Calculated properties

180° domain wall on the (010) plane of Pca2_1 Hf0.750Ti0.250O2, continuous tetragonal order, polar layers lined up across the wall, single disorder realization, 216 sites by r²SCAN+rVV10 (remark: not checked against measurements) => γDW 401 mJ/m², mean barrier for the wall to move one step, held flat (with oxygen staying in its cation tetrahedron) 206 mJ/m²
w-BeO with a 180° domain wall on (31-40), stepped IDB* (a kink each 3½ cells), propagating through movement of those kinks by PBEsol (remark: not checked against measurements) => γDW 245.9 mJ/m², barrier to domain-wall propagation by one step, whole wall moving together 135.6 mJ/m², polarization change across the domain wall 247.4 μC/cm2
the 180° domain wall on (10-10) in wurtzite LiI, the zigzag inversion boundary IDB*, at +3% biaxial strain across the polar axis by HSE06 on r²SCAN+rVV10 geometries (remark: not checked against measurements) => γDW 15 mJ/m², barrier to domain-wall propagation by one step, whole wall moving together 38.6 mJ/m²
the 180° domain wall on (11-20) in wurtzite AlN, the armchair inversion boundary, at +2% biaxial strain across the polar axis by PBEsol (remark: not checked against measurements) => γDW 262.7 mJ/m², barrier to domain-wall propagation by one step, whole wall moving together 222.3 mJ/m², polarization change across the domain wall 247.8 μC/cm2
w-ZnSe with a 180° domain wall on (31-40), kinked IDB*, kink spacing 3½ cells, migrating by kink motion, +3% biaxial strain perpendicular to the polar axis by r²SCAN+rVV10 (remark: not checked against measurements) => γDW 127.8 mJ/m², barrier to domain-wall propagation by one step, whole wall moving together 51.3 mJ/m², depinning field for rigid motion of the whole domain wall at 0 K 20 MV/cm, polarization change across the domain wall 109.5 μC/cm2
tetragonal BaTiO3 with a 180° domain wall parallel to (110), biaxially strained by -3% in the plane perpendicular to the polarization by r²SCAN (remark: not checked against measurements) => γDW 52.3 mJ/m², barrier to domain-wall propagation by one step, whole wall moving together 175.6 mJ/m², polarization change across the domain wall 120.5 μC/cm2
the 180° domain wall on (100) in polar orthorhombic (Pca21) ZrO2, with the tetragonal pattern reversed and the polar layers in register, strained across the polar axis by -3% along a and 0% along b by LDA on r²SCAN+rVV10 geometries (remark: not checked against measurements) => γDW 170.1 mJ/m², coherent wall-motion barrier per step with O passing through the cation plane 48.2 mJ/m²
180° domain wall on the (100) plane of Pca2_1 HfO2, tetragonal pattern unchanged across the wall, polar layers lined up, nonpolar axes a and b strained by +1.5% and 0%, respectively by LDA on r²SCAN+rVV10 geometries (remark: not checked against measurements) => γDW 273.9 mJ/m², barrier for the whole wall to move one step, with oxygen staying in its cation tetrahedron 133.4 mJ/m²
w-Ga0.500Sc0.500N with a 180° domain wall on (21-30), IDB* with kinks 2.5 u.c. apart, migration step = shift of the existing kinks, one random sample, N = 216 sites by LDA on r²SCAN+rVV10 geometries (remark: not checked against measurements) => γDW 191 mJ/m²
180° domain wall on the (100) plane of Pca2_1 Hf0.5Zr0.5O2, with the tetragonal pattern reversed and the polar layers in register, cations ordered in planes that alternate along c by r²SCAN (remark: not checked against measurements) => γDW 282.7 mJ/m², barrier for the whole wall to move one step, with oxygen staying in its cation tetrahedron 922.0 mJ/m², change of P across the DW, with O remaining inside its cation tetrahedron 103.7 μC/cm2
the 180° domain wall on (11-20) in wurtzite Al0.500Ga0.500N, the armchair inversion boundary, one random arrangement of 240 sites by HSE06 on r²SCAN+rVV10 geometries (remark: not checked against measurements) => γDW 337 mJ/m², average activation energy per unit wall area for moving a flat domain wall by one step 330 mJ/m²
w-Al0.954Sc0.046N with a 180° domain wall on (10-10), IDB* zigzag inversion boundary, a single random decoration of 216 lattice sites by r²SCAN on r²SCAN+rVV10 geometries (remark: not checked against measurements) => γDW 223 mJ/m², average activation energy per unit wall area for moving a flat domain wall by one step 523 mJ/m²
w-Al0.750Gd0.250N with a 180° domain wall on (11-20), armchair IDB, one random alloy configuration, 240 sites by r²SCAN+rVV10 (remark: not checked against measurements) => γDW 242 mJ/m², average activation energy per unit wall area for moving a flat domain wall by one step 182 mJ/m²
w-SiC with a 180° domain wall on (11-20), armchair inversion domain wall, biaxial strain of +2% normal to the polar axis by PBEsol (remark: not checked against measurements) => γDW 487.1 mJ/m², barrier to domain-wall propagation by one step, whole wall moving together 495.4 mJ/m², polarization change across the domain wall 365.3 μC/cm2
the 180° domain wall on (10-10) in wurtzite GaN, the zigzag inversion boundary IDB* by PBEsol (remark: not checked against measurements) => γDW 319.3 mJ/m², barrier to domain-wall propagation by one step, whole wall moving together 531.9 mJ/m², polarization change across the domain wall 267.6 μC/cm2
(11-20) 180° domain wall in R3c LiNbO3, ferroelectric Y wall, ε11 = ε22 = +2% (3 ∥ polar axis) by LDA on r²SCAN+rVV10 geometries (remark: not checked against measurements) => γDW 105.3 mJ/m², barrier to domain-wall propagation by one step, whole wall moving together 34.6 mJ/m²
w-InN with a 180° domain wall on (21-30), stepped IDB* (a kink each 2½ cells), propagating through movement of those kinks by LDA on r²SCAN+rVV10 geometries (remark: not checked against measurements; one structure has almost no gap) => γDW 257.4 mJ/m², barrier to domain-wall propagation by one step, whole wall moving together 142.4 mJ/m²
w-BN with a 180° domain wall on (10-10), IDB* zigzag inversion domain boundary, -2% biaxial strain perpendicular to the c axis by HSE06 on r²SCAN+rVV10 geometries (remark: not checked against measurements) => γDW 905.6 mJ/m²
w-Al0.833Mg0.083Ti0.083N with a 180° domain wall on (11-20), armchair IDB, one random alloy configuration, 240 sites by LDA on r²SCAN+rVV10 geometries (remark: not checked against measurements) => γDW 276 mJ/m², average activation energy per unit wall area for moving a flat domain wall by one step 226 mJ/m²
w-Al0.625Sc0.375N with a 180° domain wall on (11-20), armchair IDB, one random alloy configuration, 240 sites by r²SCAN+rVV10 (remark: not checked against measurements) => γDW 198 mJ/m², average activation energy per unit wall area for moving a flat domain wall by one step 149 mJ/m²
w-CuBr with a 180° domain wall on (10-10), IDB* zigzag inversion domain boundary, -3% biaxial strain perpendicular to the c axis by HSE06 on r²SCAN+rVV10 geometries (remark: not checked against measurements; a lower form on the path isn't counted) => γDW 156.8 mJ/m²
w-AlP with a 180° domain wall on (10-10), zigzag inversion domain boundary IDB* by r²SCAN (remark: not checked against measurements) => γDW 201.2 mJ/m², barrier to domain-wall propagation by one step, whole wall moving together 453.9 mJ/m², polarization change across the domain wall 183.9 μC/cm2
the 180° domain wall on (010) in polar orthorhombic (Pca21) Hf0.944Ti0.056O2, with the tetragonal pattern kept and the polar layers in register, one random arrangement of 216 sites by PBEsol on r²SCAN+rVV10 geometries (remark: not checked against measurements) => γDW 352 mJ/m², mean barrier for the wall to move one step, held flat (with oxygen staying in its cation tetrahedron) 73 mJ/m²
180° domain wall on the (100) plane of Pca2_1 Hf0.75Zr0.25O2, with the tetragonal pattern reversed and the polar layers in register, cations ordered with one Zr in each 12-atom cell by HSE06 on r²SCAN+rVV10 geometries (remark: not checked against measurements) => γDW 305.9 mJ/m², coherent wall-motion barrier per step with O passing through the cation plane 45.9 mJ/m²